Calculated properties

According to r²SCAN+rVV10, perovskite-type CaTiO₃ co-doped on the Ca sublattice with 1 Bi and 1 Na per 8 formula units (most stable of the arrangements considered, mechanically free, symmetry Pm) (remark: not checked against measurements) has an oxygen character of the valence-band-edge states of 0.79, a bismuth character of the valence-band-edge states of 0.16 and a normalized projection of the CBM onto Ti atoms of 0.94.